## Pd8GaAl2 intermetallic (Immm, No. 71)
r²SCAN results
⟨V_Bader⟩(Pd): 17.4 Å³
⟨V_Bader⟩(Ga): 11.7 Å³
⟨V_Bader⟩(Al): 6.0 Å³

## TiFe2Ir intermetallic (F-43m, No. 216)
r²SCAN results
⟨V_Bader⟩(Ti): 8.9 Å³
⟨V_Bader⟩(Fe): 11.9 Å³
⟨V_Bader⟩(Ir): 21.0 Å³

## TlCeTeS (R3m, No. 160)
r2SCAN+rVV10 results
⟨V_Bader⟩(Tl): 32.3 Å³
⟨V_Bader⟩(Ce): 21.9 Å³
⟨V_Bader⟩(Te): 42.2 Å³
⟨V_Bader⟩(S): 32.3 Å³

## Cs2CdTiS4 (cesium cadmium titanium sulfide) (Fddd, No. 70)
r2SCAN+rVV10 results
⟨V_Bader⟩(Cs): 39.7 Å³
⟨V_Bader⟩(Cd): 19.9 Å³
⟨V_Bader⟩(Ti): 10.0 Å³
⟨V_Bader⟩(S): 35.9 Å³

## BaTeSe2 (P2/m, No. 10)
r2SCAN+rVV10 results
⟨V_Bader⟩(Ba): 26.6 Å³
⟨V_Bader⟩(Te): 31.0 Å³
⟨V_Bader⟩(Se): 31.7 Å³

## BaAl4Te7 (barium aluminum telluride) (Pmn2_1, No. 31)
r2SCAN+rVV10 results
⟨V_Bader⟩(Ba): 33.1 Å³
⟨V_Bader⟩(Al): 8.3 Å³
⟨V_Bader⟩(Te): 47.7 Å³

## MgNiSi2O6 (Pbca, No. 61)
r2SCAN+U results
⟨V_Bader⟩(Mg): 4.5 Å³
⟨V_Bader⟩(Ni): 9.7 Å³
⟨V_Bader⟩(Si): 2.8 Å³
⟨V_Bader⟩(O): 14.0 Å³

## Y7Co3 intermetallic (P2_1, No. 4)
r²SCAN results
⟨V_Bader⟩(Y): 22.1 Å³
⟨V_Bader⟩(Co): 32.8 Å³

## C10H11BrN3O3Re (P-1)
r2SCAN+rVV10 results
⟨V_Bader⟩(Re): 14.2 Å³
⟨V_Bader⟩(C): 9.7 Å³
⟨V_Bader⟩(O): 19.6 Å³
⟨V_Bader⟩(N): 12.2 Å³
⟨V_Bader⟩(H): 5.9 Å³
⟨V_Bader⟩(Br): 38.7 Å³

## Sc4Ru3Ge (scandium ruthenium germanide) (R-3m, No. 166)
r²SCAN results
⟨V_Bader⟩(Sc): 10.2 Å³
⟨V_Bader⟩(Ru): 23.3 Å³
⟨V_Bader⟩(Ge): 23.0 Å³

## Tl3PbIn3I8 (thallium lead indium iodide) (R-3m, No. 166)
r2SCAN+rVV10 results
⟨V_Bader⟩(Tl): 33.7 Å³
⟨V_Bader⟩(Pb): 27.4 Å³
⟨V_Bader⟩(In): 32.1 Å³
⟨V_Bader⟩(I): 50.6 Å³

## Ba2HfF8 (Pnma)
r²SCAN results
⟨V_Bader⟩(Ba): 22.8 Å³
⟨V_Bader⟩(Hf): 9.2 Å³
⟨V_Bader⟩(F): 13.3 Å³

## K3Mg2VF9 (potassium magnesium vanadium fluoride) (P-3m1, No. 164)
r2SCAN+U results
⟨V_Bader⟩(K): 17.4 Å³
⟨V_Bader⟩(Mg): 4.4 Å³
⟨V_Bader⟩(V): 9.9 Å³
⟨V_Bader⟩(F): 13.9 Å³

## Ca2Ir3CuSi4 (calcium iridium copper silicide) (P-4m2, No. 115)
r²SCAN results
⟨V_Bader⟩(Ca): 12.5 Å³
⟨V_Bader⟩(Ir): 26.0 Å³
⟨V_Bader⟩(Cu): 14.0 Å³
⟨V_Bader⟩(Si): 12.4 Å³

## KSbIF3 (P-1, No. 2)
r²SCAN results
⟨V_Bader⟩(K): 20.8 Å³
⟨V_Bader⟩(Sb): 19.2 Å³
⟨V_Bader⟩(I): 48.8 Å³
⟨V_Bader⟩(F): 15.9 Å³

## MgMn3Rh3P4 (magnesium manganese rhodium phosphide) (P-6m2, No. 187)
r²SCAN results
⟨V_Bader⟩(Mg): 5.7 Å³
⟨V_Bader⟩(Mn): 10.2 Å³
⟨V_Bader⟩(Rh): 16.6 Å³
⟨V_Bader⟩(P): 16.4 Å³